Calculated properties

Zr6WRe2 (Cmcm) was studied in revTPSS, where its magnetic moment equals 0.00 μB per atom. Nb3Al5O12 (No. 165) was studied in r2SCAN meta-GGA, where its density equals 5.06 g/cm³, its energy above competing phases equals 84 meV/atom and its cohesive energy equals 6.52 eV/atom. Within HSE06 hybrid DFT, Sb2O9S2 (No. 92) is found to have a computed least direct gap of 5.83 eV and a computed band gap with spin-orbit coupling of 5.52 eV. MgZr6S8 (Fm-3m) was studied in r2SCAN meta-GGA, where its magnetic moment equals 0.00 μB per atom. AlNa2K3Ge2S8 (No. 1) was studied in HSE06 hybrid DFT, where its computed band gap equals 3.85 eV. Within r2SCAN meta-GGA, the (10-10) surface plane of RuS (No. 194) (remark: perhaps lowered by a distortion) is found to have a surface energy of 0.52 J/m². RbPO3 (P-421c) (temperature: 300) was studied in r2SCAN meta-GGA, where its lattice thermal conductivity along c at 300 K by the Boltzmann equation in r2SCAN equals 0.48 W/(m K). Be2MoO4 (Pnma) (temperature: 300) was studied in r2SCAN meta-GGA (remark: without scattering by spins), where its mean lattice thermal conductivity with one isotope of each element at 300 K by the Boltzmann equation in r2SCAN equals 5.39 W/(m K).